DFT results

Within r²SCAN+rVV10, a Br atom (bonded to Ti, and to 3 Ru of the surface; one of 2 alike) of intact adsorbed TiBr4 on bare Ru(0001) (coverage 0.99 per nm²) (remark: partly dissociated, with a bond stretched by over 18%) is found to have a bond length Br-Ti of 2.87 Å, a shortest bond length Br-Ru (to the surface) of 2.63 Å, a longest bond length Br-Ru (to the surface) of 2.68 Å and a height above the adsorbate-free surface's top heavy atom of 2.2 Å.